DFT results

* Sc3S4 (Cmmm, No. 65): DFT (r2SCAN) permittivity at 633 nm (ε1) 4.1, permittivity at 633 nm (ε2) 0.73
* C5H7O2Tl (Iba2, No. 45): r²SCAN+rVV10 elastic constant (C11) 20.7 GPa, elastic constant (C12) 10.1 GPa, elastic constant (C13) 16.0 GPa, elastic constant (C22) 28.0 GPa, elastic constant (C23) 5.0 GPa, elastic constant (C33) 21.1 GPa
* Co(SCN)2 (C2/m, No. 12): r²SCAN+rVV10 field gradient Vzz (N) -3.34 ×10²¹ V/m², field gradient's asymmetry (N) 0.12, quadrupole coupling size (N) 1.65 MHz, highest NQR line (N) 1.29 MHz, field gradient Vzz (S) 20.7 ×10²¹ V/m², field gradient's asymmetry (S) 0.03
* MgCrV(PO4)2(OH)2 (P-1, No. 2): r²SCAN+U field gradient Vzz (H) 3.60 ×10²¹ V/m², field gradient's asymmetry (H) 0.07, quadrupole coupling size (H) 0.249 MHz, highest NQR line (H) 0.191 MHz, field gradient Vzz (P) -2.11 ×10²¹ V/m², field gradient's asymmetry (P) 0.36
* PtAu2F8 (P-1, No. 2): r²SCAN+rVV10 net magnetic moment 0.0 μB/atom
* MgAu5Zn (P4/mmm, No. 123): DFT (r2SCAN) states at Fermi level with spin-orbit coupling 0.33 per eV per atom
* Pd4Al (P213): DFT (r2SCAN) nearest neighbours (Pd–Al) 2.50 Å
* Y3Ag4InS8 (R-3m, No. 166): r²SCAN+rVV10 nearest neighbours (In–S) 2.68 Å, nearest neighbours (Y–S) 2.72 Å, nearest neighbours (Ag–S) 2.76 Å
* ScNbB3 (Cmcm, No. 63): DFT (r2SCAN) electrons per atom (filled shells, Sc 3d) 1.9, band centre from the Fermi level (filled shells, Sc 3d) -2.71 eV, electrons per atom (filled shells, Nb 4d) 4.0, band centre from the Fermi level (filled shells, Nb 4d) -2.65 eV, electrons per atom (filled shells, B 2p) 2.5, band centre from the Fermi level (filled shells, B 2p) -3.79 eV
* Sc2Cr3Si4 (P41212, No. 92): DFT (r2SCAN) log moment slope with log volume 3.71, hydrostatic bulk modulus 108 GPa
* AuAlS2 (Pccm, No. 49): r²SCAN+rVV10 shifted to the HSE06 gap refractive index at 589 nm (along a) 2.34, refractive index at 589 nm (along b) 2.69, refractive index at 589 nm (along c) 2.97
* Tl3PmSm2S6 (C2/m, No. 12): r²SCAN+rVV10 electron mass (along b) 0.59 m_e, electron mass (along a) 0.60 m_e, electron mass (normal to the ab plane) 8.4 m_e